DFT results

compound; space group; system; functional; harmonic wavenumber [cm-1]; harmonic wavenumber (¹⁵N in place of ¹⁴N at the defect's N) [cm-1]; harmonic wavenumber (¹⁵N in place of ¹⁴N at an N 1.46 Å from the defect's N) [cm-1]
wurtzite AlN; P63mc; interstitial H next to interstitial N, charge 0, C1 symmetry, local vibrational mode: the 3rd highest of 4, mainly a stretch of N-N; r2SCAN; 1113; 1091; 1101